Computed values

r²SCAN+rVV10 predicts that Ba3Sc2Bi4 [C2/m] has an elastic constant (C44) of 15.1 GPa, an elastic constant (C55) of 15.6 GPa, an elastic constant (C66) of 16.8 GPa, an elastic constant (C15) of 3.7 GPa, an elastic constant (C25) of 2.1 GPa and an elastic constant (C35) of -2.6 GPa.

r²SCAN predicts that CoCu₃Zr₄ [Pmm2] has a log moment slope with log volume of 2.03 and a hydrostatic bulk modulus of 126 GPa.

r²SCAN+rVV10 predicts that Rb₅CmO₄ [Pmmn] has a largest spin moment within a sphere of 6.12 μB.

r²SCAN gives Y4InN3 [P63/mmc] a colour CIELAB (L*) of 64, a colour CIELAB (a*) of 3, a colour CIELAB (b*) of 13 and a colour CIELAB (C*) of 13.